DFT-HSE06 predicts that the (100) surface of MgZn2S2Te in Imm2 (6.0 Å film) has a theoretical direct gap Eg,dir of 2.510 eV.